Simulation summary

Task: estimate the HSE06 result for Pd incorporated on the Si sublattice (Pd<sub>Si</sub>) in 4H-silicon carbide (#186) (on the 2b site with 4 C neighbours at a mean 1.89 Å).
Answer: shortest Pd–C bond length, q = +2 2.00 angstrom, Pd off-site displacement, q = +2 0.03 angstrom, shortest Pd–C bond length, q = +1 2.02 angstrom, Pd off-site displacement, q = +1 0.04 angstrom, shortest Pd–C bond length, q = 0 2.03 angstrom and Pd off-site displacement, q = 0 0.02 angstrom

Q: What does DD-RSH-CAM give for a substitutional Pd dopant (Pd<sub>C</sub>) in cubic diamond (carbon)?
A: The shortest Pd–C bond length, q = -1 is 1.86 angstrom, the Pd off-site displacement, q = -1 is 0.00 angstrom, the shortest Pd–C bond length, q = -2 is 1.86 angstrom and the Pd off-site displacement, q = -2 is 0.13 angstrom.